Simulation summary

DFT (PBEsol) gives Mg2BN2Br in C2/c a formation enthalpy of -1.2 eV per atom.